Calculated properties

ordered AlP0.5As0.5 [R3m]
functional: PBE+SOC
electron effective mass: 0.32 electron masses

GaAl3P2As2 [Pm], +2.4% uniaxial strain along [001], other dimensions held
functional: GLLB-SC
remark: doubtful
electron effective mass: 0.27 electron masses

Bi2Te2Se, sheet, +1% biaxial strain in its plane
functional: PBE+D3(BJ)
electron effective mass: 0.09 electron masses

MgCdZnO3 [P2_1], -1.5% biaxial strain in the (001) plane
functional: vdW-DF-C09
electron effective mass: 0.20 electron masses